Within DFT (r2SCAN), K3Sc(O2)3 (R-3c) is found to have a mass density of 2.41 g cm⁻³, a formation energy ΔE_cp relative to the most competing phases of 215 meV/atom and an E_coh per atom of 3.92 eV atom⁻¹.
Within DFT (r2SCAN), SnCu3Cs2F12 (#166) is found to have a mass density of 4.48 g cm⁻³, a formation energy ΔE_cp relative to the most competing phases of -1 meV/atom and an E_coh per atom of 3.92 eV atom⁻¹.
K2MgF4 (I4/mmm) was studied in DFT (r2SCAN), where its mass density equals 2.88 g cm⁻³, its formation energy ΔE_cp relative to the most competing phases equals -3 meV/atom and its E_coh per atom equals 4.39 eV atom⁻¹. Measurements on K2MgF4 (I4/mmm) find a density of 2.88 g/cm³ (pycnometry).
Within DFT (PBE), CuMnP (#62) is found to have a mass density of 6.51 g cm⁻³, a formation energy ΔE_cp relative to the most competing phases of 202 meV/atom, an E_coh per atom of 3.85 eV atom⁻¹ and a DOS at E_F of 0.11 per eV per atom.
WCl6 (#148) was studied in r2SCAN+D4, where its mass density equals 3.62 g cm⁻³ and its formation energy ΔE_cp relative to the most competing phases equals -138 meV/atom. In the lab, it shows a density of 3.52 g/cm³ (rhombohedral, 298 K).
CaFeF6 (P-1) was studied in r2SCAN+U, where its mass density equals 3.16 g cm⁻³ and its formation energy ΔE_cp relative to the most competing phases equals 15 meV/atom.
Within DFT (r2SCAN), RuPtTe4 (#31) is found to have a mass density of 8.72 g cm⁻³, a formation energy ΔE_cp relative to the most competing phases of 130 meV/atom, an E_coh per atom of 3.79 eV atom⁻¹ and a DOS at E_F of 0.60 per eV per atom.
LaTa8N (P4/nmm) was studied in DFT (r2SCAN), where its mass density equals 14.01 g cm⁻³, its E_coh per atom equals 7.50 eV atom⁻¹ and its DOS at E_F equals 0.97 per eV per atom.
Within DFT (r2SCAN), BaGa2Se4 (P4/nbm) is found to have a mass density of 4.81 g cm⁻³ and an E_coh per atom of 3.83 eV atom⁻¹. As measured, BaGa2Se4 (SrAl2Se4 type, Cccm) has a density of 4.78 g/cm³ (directly measured density).
Within DFT (r2SCAN), GaMn6TbGe5 (#187) is found to have a mass density of 7.67 g cm⁻³, a formation energy ΔE_cp relative to the most competing phases of 43 meV/atom and a DOS at E_F of 0.55 per eV per atom.
Within DFT (r2SCAN), VBeRbO4 (#216) is found to have a mass density of 3.10 g cm⁻³, a formation energy ΔE_cp relative to the most competing phases of -15 meV/atom and an E_coh per atom of 5.62 eV atom⁻¹.
RhLa (#225) was studied in DFT (PBE), where its mass density equals 8.01 g cm⁻³, its formation energy ΔE_cp relative to the most competing phases equals 125 meV/atom, its E_coh per atom equals 5.57 eV atom⁻¹ and its DOS at E_F equals 0.17 per eV per atom.
Within r2SCAN+rVV10, LuOBr (#59) is found to have a mass density of 6.69 g cm⁻³, a formation energy ΔE_cp relative to the most competing phases of 38 meV/atom and an E_coh per atom of 6.11 eV atom⁻¹.
Rh6BaB4 (#191) was studied in DFT (r2SCAN), where its mass density equals 8.38 g cm⁻³ and its DOS at E_F equals 0.25 per eV per atom.
OsRe2U2 (#63) was studied in DFT (r2SCAN), where its mass density equals 19.80 g cm⁻³, its E_coh per atom equals 6.78 eV atom⁻¹ and its DOS at E_F equals 0.779 per eV per atom.
Within DFT (PBE), PbPtBa2 (#63) is found to have a mass density of 7.88 g cm⁻³, an E_coh per atom of 3.61 eV atom⁻¹ and a DOS at E_F of 0.52 per eV per atom.
Within DFT (r2SCAN), Zr3V2Sn3C (P63/mcm) is found to have a mass density of 7.70 g cm⁻³, a formation energy ΔE_cp relative to the most competing phases of 10 meV/atom, an E_coh per atom of 5.45 eV atom⁻¹ and a DOS at E_F of 0.22 per eV per atom.
Li2RbAs (#59) was studied in DFT (r2SCAN), where its mass density equals 2.89 g cm⁻³, its formation energy ΔE_cp relative to the most competing phases equals -24 meV/atom and its E_coh per atom equals 2.40 eV atom⁻¹.
NiRb2Cl6 (#225) was studied in DFT (PBE), where its mass density equals 2.88 g cm⁻³, its formation energy ΔE_cp relative to the most competing phases equals -42 meV/atom and its E_coh per atom equals 2.86 eV atom⁻¹.
α-Li2O (NM calculation) was studied in DFT (r2SCAN), where its mass density equals 2.06 g cm⁻³ and its E_coh per atom equals 3.97 eV atom⁻¹. In experiments on Li2O (Fm-3m), the density is 2.013 g/cm³ (given as specific gravity). In experiments on Li2O (cubic, Fm-3m), the cohesive energy is 4.0355 eV per atom (0 K).
Al3BC3 (P63/m) was studied in DFT (r2SCAN), where its mass density equals 3.16 g cm⁻³ and its E_coh per atom equals 5.67 eV atom⁻¹. Measurements on Al3BC3 (phase not stated) find a density of 2.58 g/cm³ (ceramic).
CuPt3Ti3Sb2 (#156) was studied in DFT (r2SCAN), where its mass density equals 10.01 g cm⁻³, its E_coh per atom equals 5.15 eV atom⁻¹ and its DOS at E_F equals 0.201 per eV per atom.
Bi2Pb2TmNa3 (#69) was studied in DFT (PBE), where its mass density equals 7.82 g cm⁻³, its formation energy ΔE_cp relative to the most competing phases equals 87 meV/atom and its DOS at E_F equals 0.40 per eV per atom.
HfBaN2 (#129) was studied in DFT (r2SCAN), where its mass density equals 7.97 g cm⁻³, its formation energy ΔE_cp relative to the most competing phases equals -129 meV/atom and its E_coh per atom equals 6.07 eV atom⁻¹.
Within DFT (r2SCAN), WOsLiO6 (#150) is found to have a mass density of 8.61 g cm⁻³ and an E_coh per atom of 5.70 eV atom⁻¹.
Within r2SCAN+rVV10, Sr2OIF (#67) is found to have a mass density of 4.63 g cm⁻³, a formation energy ΔE_cp relative to the most competing phases of 13 meV/atom and an E_coh per atom of 4.92 eV atom⁻¹.
CuTl2F4 (#12) was studied in DFT (r2SCAN), where its mass density equals 7.73 g cm⁻³, its formation energy ΔE_cp relative to the most competing phases equals 4 meV/atom and its E_coh per atom equals 3.55 eV atom⁻¹.
Within r2SCAN+U, LiSbSiO4 (#1) is found to have a mass density of 3.95 g cm⁻³ and a formation energy ΔE_cp relative to the most competing phases of 36 meV/atom.
CH3NCl5 (#147) was studied in r2SCAN+D4, where its mass density equals 1.79 g cm⁻³ and its formation energy ΔE_cp relative to the most competing phases equals 125 meV/atom.
Within DFT (r2SCAN), CoFe5Mn4 (#129) is found to have a mass density of 7.48 g cm⁻³, an E_coh per atom of 4.11 eV atom⁻¹ and a DOS at E_F of 0.63 per eV per atom.
Within r2SCAN+rVV10, TlBa2TaO6 (Fm-3m) is found to have a mass density of 8.47 g cm⁻³ and an E_coh per atom of 5.97 eV atom⁻¹.
ZrCuRbSe3 (#63) was studied in DFT (PBE), where its mass density equals 5.05 g cm⁻³, its formation energy ΔE_cp relative to the most competing phases equals -70 meV/atom and its E_coh per atom equals 4.20 eV atom⁻¹.